{"formula": "CoNi₂", "sg": "P2₁/m", "xc": "r2SCAN meta-GGA", "product of resistivity and electron mean free path along the least favourable axis [×10⁻¹⁶ Ω m²]": 7.95, "transport spin polarization P_t [%]": 52}